{"formula": "[ZrF3(OH)(H2O)4](aq)", "case": "eight-coordinate dodecahedral, singlet spin state", "xc": "ωB97M-V/SMD//B3LYP-D4 with no outer waters", "WBI(Zr–F)": 0.61, "Wiberg index for the zirconium–hydroxide bond": 0.74, "Zr–OH2 Wiberg bond index": 0.25}